Simulation summary

Task: estimate the r²SCAN on HSE06 geometries result for the germanium–vacancy pair (VC–GeC) in diamond (carbon) (charge +1, spin 1/2, about C2h symmetry, nucleus: C with 4 C at 1.53 to 1.55 Å, 2.44 Å from the atom with the most spin, mean of 4 alike) (remark: in a test radical the isotropic part was over 25% off the all-electron value).
Answer: isotropic ¹³C hyperfine coupling constant 9.71 MHz and ¹³C anisotropic hyperfine parameter b (A∥ = a + 2b) 2.77 MHz

Task: estimate the RPBE on r²SCAN geometries result for Fe on B's site in NbB2 (P6/mmm) (remark: not checked against measurements).
Answer: dissolution energy of Fe with elemental bulk Fe and B as reference states 0.92 eV

Task: estimate the ωB97M-V//ωB97X-D3(BJ) result for the product complex of the gas-phase protolysis Hf(N(CH3)2)3Cp + N2H4 → Hf(N(CH3)2)2(NH2NH)Cp + HN(CH3)2 (spin singlet) (remark: not checked against measurements).
Answer: enthalpy minus the summed enthalpies of the isolated reactants, all at 298 K -64.8 kJ/mol

Task: estimate the TASK on r²SCAN geometries result for Si3Ge (P-4m2) with Al on 0.521% of the Si sites (1.9×10²⁰ cm⁻³) (ordered alloy, periodic array of neutral dopants, site beside 2 Si and 2 Ge, at the undoped r2SCAN lattice, site symmetry mm2, no spin-orbit coupling) (remark: not checked against measurements).
Answer: theoretical intrinsic band gap of the host material 0.757 eV

Task: estimate the TASK on r²SCAN geometries result for β-Ga2O3 (C2/m) with P on 8.33% of the Ga sites (3.2×10²¹ cm⁻³) (periodic array of neutral dopants, site beside 4 O, at the undoped r2SCAN lattice, site symmetry m, no spin-orbit coupling) (remark: not checked against measurements; another form is close in energy, and other methods may prefer it).
Answer: electron–dopant scattering potential (rms matrix element × cell volume) for states 0.87 Å⁻¹ apart and 1.74 eV from the band edge 100 eV Å³

Task: estimate the harmonic transition-state theory on optB88-vdW//rev-vdW-DF2 result for the reaction CH3CH2C(O)CHCCCH* + O* → CH2CH2C(O)CHCCCH* + OH* on Ir(100) (remark: the same calculation in rev-vdW-DF2 missed its lab check on barriers; a lower path, on which other bonds change too, may exist).
Answer: base-10 logarithm of the per-site forward rate constant in s⁻¹ at 200 °C and unit coverages -1.4, base-10 logarithm of the per-site forward rate constant in s⁻¹ at 300 °C and unit coverages 1.0, base-10 logarithm of the per-site forward rate constant in s⁻¹ at 400 °C and unit coverages 2.8 and log10 k_b (s⁻¹ per site, unit coverages) at 300 °C -1.2

Task: estimate the r2SCAN result for an O atom (bonded to 1 Ga and 3 Zn; 3.59 Å from the defect) at interstitial H (charge -1; as a hydroxyl; nearest metals Ga at 2.3 Å, Ga at 2.4 Å, In at 2.8 Å, In at 2.8 Å and Zn at 2.9 Å) in amorphous multicomponent oxide with In, Ga and Zn cations in a mole ratio of 1:1:2 (remark: not checked against measurements; a learned potential made the glass; it may ionize in a larger cell; metals trap two of the electrons, and in HSE06 such forms are almost never as stable as charge +1; includes a lasting rearrangement of the glass; without the cell's charged background, about 0.2 eV higher per unit of positive charge; with the core hole its sign may differ).
Answer: O 1s binding energy shift in the initial-state approximation, relative to the O mean in the pristine film 0.53 eV and initial-state O 1s core-level binding energy shift relative to the same atom in the defect-free structure -0.08 eV

Q: What does PBE0-D3(BJ)/SMD//B3LYP-D4 give for the cleavage of the Y–O bond by H2O2 (O–O bond retained) in water for the YCl2(H2O)-OY(OH)2(H2O) cluster model of Y2O3 (1 M etchant, 3 more waters treated explicitly, bond from the metal to the incoming group forms first) (remark: this method missed its lab check; the metal has fewer neighbors than in many solids, so may react far more easily than its film; the metal may hold too few waters; ωB97M-V's barriers on metals are below measured ones; forms with a further bridge, which can be much lower, were left out)?
A: The ΔG‡ at 25 °C (maximum rise in G from the reactants or any prior minimum) is 37.2 kJ/mol and the log10 of the pseudo-first-order Eyring rate constant per bond in s⁻¹ at 25 °C and 1 mol/L etchant is 6.3.

Q: What does r2SCAN give for an O atom (bonded to 2 Ga and 1 Zn; 2.89 Å from the defect) at an O vacancy (charge +2; the missing O was bonded to 2 Ga and 1 Zn; nearest metals Ga at 2.7 Å, Ga at 3.2 Å, Ga at 3.3 Å, Zn at 3.4 Å and Ga at 3.5 Å) in non-crystalline Ga-Zn oxide of metal composition Ga:Zn = 1:1 (remark: not checked against measurements; a learned potential made the glass; includes a lasting rearrangement of the glass; without the cell's charged background, about 0.2 eV higher per unit of positive charge; with the core hole its sign may differ)?
A: The O 1s binding energy shift in the initial-state approximation, relative to the O mean in the pristine film is 0.23 eV and the initial-state O 1s core-level binding energy shift relative to the same atom in the defect-free structure is 0.03 eV.

Task: estimate the optB88-vdW on rev-vdW-DF2 geometries result for an ordered monolayer of the phosphonic acid C6H7O3P (R-PO(OH)2 → RPO3H* + ½ H2, R = phenyl) on bare WC(0001), ending in W (1-molecule cell, 3.42 molecules/nm²) (remark: not checked against measurements; noisy by about 0.05 eV).
Answer: work function of the bare surface 5.07 eV

Q: What does PBEsol on r²SCAN geometries give for one impact of a neutral 35 eV Ar atom on bare amorphous InGaZnO4 (incident along the normal, on a line that passes 0.86 Å from O 2.0 Å below the top and 1.02 Å from Zn 2.0 Å below the top, slab at 0 K, at the moment of the greatest force on the projectile) (remark: not checked against measurements; one trajectory, not a mean; a learned potential made the glass)?
A: The PE vs. resting slab + distant projectile is 18.05 eV.

Task: estimate the r2SCAN result for an In atom (bonded to 6 O; 2.64 Å from the defect) at interstitial H (charge +1; as a hydroxyl; nearest metals Zn at 2.3 Å, In at 2.4 Å, Ga at 2.6 Å, In at 2.6 Å and Ga at 2.8 Å) in amorphous multicomponent oxide with In, Ga and Zn cations in a mole ratio of 1:2:1 (remark: such values missed their lab check, which had only other elements; a learned potential made the glass).
Answer: C_Q(¹¹⁵In) 155 MHz and quadrupolar asymmetry 0.35

Task: estimate the LAK on r²SCAN geometries result for wurtzite CdSe (P6₃mc) in which 2.78% of the Se sites hold Br, a dopant density of 4.9×10²⁰ cm⁻³ (ordered doping with neutral centers, lattice parameters constrained to undoped r2SCAN+rVV10 values, excluding spin-orbit coupling) (remark: not checked against measurements).
Answer: electron–dopant scattering potential (rms matrix element × cell volume) for states 0.45 Å⁻¹ apart and 0.98 eV from the band edge 54 eV Å³

Q: What does transition-state theory with Eckart tunneling on PBE0-D3(BJ)//ωB97X-D3(BJ) give for the gas-phase protolysis Sn(OH)3Cl + H2O → Sn(OH)4 + HCl (remark: the same calculation in ωB97M-V missed its lab check on rates)?
A: The decadic logarithm of the reaction rate constant in cm³ per molecule per second at 100 °C in the high-pressure limit is -19.4, the decadic logarithm of the reaction rate constant in cm³ per molecule per second at 200 °C in the high-pressure limit is -18.2, the decadic logarithm of the reaction rate constant in cm³ per molecule per second at 300 °C in the high-pressure limit is -17.5 and the decadic logarithm of the reaction rate constant in cm³ per molecule per second at 400 °C in the high-pressure limit is -17.0.

Q: What does r²SCAN+rVV10 on r²SCAN geometries give for the recoil ejection of NH from the surface of GaN (10-10) bearing one F on every topmost Ga atom and one H on every topmost N atom (surface-normal impulse toward the vacuum on all of NH, linked to the slab by 3 N–Ga bonds, its N located 1.60 Å below the uppermost atom, 0.99 nm² cell at 0 K) (remark: not checked against measurements)?
A: The rigid separation energy of neutral NH from the surface (no atoms relaxed) is 6.84 eV.

Q: What does transition-state theory on RPBE//r²SCAN+rVV10 give for the etch step *WO + *Cl → WOCl(g) (the W is an adatom, and takes Cl from the terrace) on (110) surface of tungsten carrying 0.9 Cl per nm² on the terrace (A = 1.13 nm² per surface cell) (remark: not checked against measurements; a higher saddle may lie on the way; the products lie above the transition state; the saddle may be that of another motion)?
A: The log10 of the rate constant for crossing the barrier (in s⁻¹) at 25 °C is 10.4, the log10 of the rate constant for crossing the barrier (in s⁻¹) at 250 °C is 11.4 and the log10 of the rate constant for crossing the barrier (in s⁻¹) at 600 °C is 12.0.